Calculated properties

LAK run on rutile ferrous fluoride finished: E_f = -2.59 eV atom⁻¹ [lab value: formation enthalpy -705.8 kJ/mol (rutile type, 298 K)]
HSE06+D3 run on tetragonal MgTa2O6 (magnesium tantalate) (space group P42/mnm, No. 136) finished: E_f = -2.97 eV atom⁻¹